MgHgS$_2$ (Pmc2$_1$), (010) surface plane, 21.0 Å thick by PBEsol => ionization energy 6.25 eV
ZrSe$_2$I$_2$, tellurium substituting for selenium (site 1 of 2) in a sheet, on 1 of 12 sublattice sites by WC (remark: doubtful) => ionization energy 5.80 eV
Ga$_4$NP$_2$As (P3m1), (11$\bar{2}$0) surface plane, 9.3 Å thick by PBEsol (remark: doubtful: the cells may differ in a second way, such as a distortion that only some of them made, so their differences needn't come from the stated change) => ionization energy 5.01 eV
Ba4CaTe5, (11-20) film, about 10 Å thick ({110} on the underlying cubic axes) by HSE06 => ionization energy 4.51 eV
InAlS$_3$ (C2/m), 2D slab, 1L nanosheet by rVV10 => ionization energy 6.94 eV
Ruddlesden-Popper Ba$_2$SnO$_4$, (100) surface plane, 8.3 Å thick by HSE06 => ionization energy 4.95 eV
InAlSe2 (P-1), (100) surface, 9.9 Å film by HSE06 => ionization energy 5.18 eV
AgF$_2$ (I4/mcm), (100) surface plane, 8.3 Å thick by HSE06 => ionization energy 8.21 eV
NaPSe$_3$ (C2/m), (010) surface plane, 7.7 Å thick by r²SCAN => ionization energy 4.67 eV
Ca2MgO3 (Immm), (001) surface, 4.9 Å film by HSEsol => ionization energy 3.80 eV
Rb2NiH4, (100) film, about 9 Å thick (on the ordered crystal's own axes), with Cl for the outermost H by LDA+U => ionization energy 5.43 eV
InCrO$_3$ (Pnma), (100) surface plane, 8.0 Å thick by HISS (remark: not the ground state) => ionization energy 7.12 eV
InSbSe$_3$, 2D slab by r²SCAN => ionization energy 5.41 eV
Na$_3$CoO$_2$ (P4$_2$/mnm), (100) surface plane, 9.3 Å thick by HISS => ionization energy 3.76 eV
Ba$_2$GeO$_4$ (I4/mmm), (001) surface plane, 6.5 Å thick by PBEsol => ionization energy 3.12 eV
Bi$_2$OS$_2$ (C2/m), 2D slab, 2 monolayers by rVV10 => ionization energy 5.39 eV